Computed values

formula, case, theory, remark, highest zone-center phonon frequency [cm-1]
alpha2-Ti3Ga, "uniaxial [11-20] strain of +1.5%, laterally clamped", r2SCAN, without LO-TO splitting, 288